{"formula": "Nb1 Ti1 (001)", "sg": "#129", "case": "6.4 Å slab", "xc": "DFT (PBEsol)", "density of states within about 0.2 eV of the Fermi energy [states/eV per atom]": 1.175}
{"formula": "Al1 C4 Ti1 V2", "sg": "#12", "xc": "r2SCAN meta-GGA", "formation energy from the elements [eV per atom]": -0.47}
{"formula": "lautite (CuAsS)", "case": "Pb-on-As substitution (PbAs), 1/16 substitution", "xc": "BLYP", "density of states within about 0.4 eV of the Fermi energy [states/eV per atom]": 0.150}
{"formula": "Ga1 Mg1 Pd1", "sg": "#107", "xc": "r2SCAN meta-GGA", "average volume per atom [Å³ per atom]": 15.8}
{"formula": "Mn1 Rh2 Ti1", "sg": "#123", "xc": "DFT (PBEsol)", "lowest optical-branch frequency at the BZ center (negative for an imaginary mode) [cm^-1]": 139.5}
{"formula": "Zr2TiGeO8", "sg": "I-4", "xc": "PBE0", "theoretical largest energy gap near the Fermi level [eV]": 5.768, "theoretical occupied-unoccupied gap [eV]": 5.768}
{"formula": "MgTi4InC2", "sg": "P-6m2", "case": "neutral Ti-on-In antisite, 32-atom cell, from the pure elements", "xc": "WC", "remark": "doubtful: it includes the strain energy of another functional's geometry", "formation enthalpy [eV]": 1.28}
{"formula": "Hf5ZrN5", "sg": "C2/m", "case": "neutral O interstitial, 44-atom cell", "xc": "DFT (PBEsol)", "density of states within about 0.4 eV of the Fermi energy [states/eV per atom]": 0.341}
{"formula": "Bi1 Mo1 O4 (010)", "sg": "#30", "case": "5.4 Å slab", "xc": "optB86b-vdW", "remark": "doubtful", "workfunction [eV]": 4.31}
{"formula": "Hf6CuGa2", "sg": "P-62m", "case": "Ge substituting for Ga, 1 in 6", "xc": "HSE06 hybrid DFT", "remark": "doubtful", "ΔE_sub [eV]": -0.51}
{"formula": "Hf2 N4 Ti1 Zr1 (010)", "sg": "#12", "case": "4.7 Å slab", "xc": "r2SCAN meta-GGA", "mean NN distance [Å]": 2.156, "film thickness t from the outermost nuclear positions [Å]": 3.041, "shortest interatomic distance d_min [Å]": 2.123}
{"formula": "Hf2Nb2CN3", "sg": "P4/mmm", "case": "Zr substituting for Hf (next to 6 N), 1 in 8", "xc": "HSE06 hybrid DFT", "ΔE_sub [eV]": -0.17}